Computed values

Q: What does DFT-r2SCAN give for V_O with added H near the a-HfO2/a-InGaZnO4 interface (6.3 Å into the amorphous InGaZnO4 from interface 1) (remark: one site in one model; a nearby site is lower; a lower state of another sort isn't counted; a lower structure may be missing; the passivant doesn't stay bonded at the defect; includes a wider rearrangement of the stack; its depth differs with its charge; not checked against measurements)?
A: The binding energy relative to interstitial H 5.8 Å into amorphous InGaZnO4, bound positive, Fermi level at the amorphous InGaZnO4 valence band edge is -0.38 eV, the H dissociation energy to interstitial H 5.8 Å into a-InGaZnO4, EF at mid-gap of a-InGaZnO4 is -0.38 eV and the EB, positive when bound, relative to interstitial H 5.8 Å deep in amorphous InGaZnO4, EF = E_CBM of amorphous InGaZnO4 is -0.38 eV.